DFT results

MgCN$_2$ (magnesium cyanamide) (#166) was studied in PET-OMat-S (machine-learned potential), where its mean atomic volume equals 11.2 Å3/atom.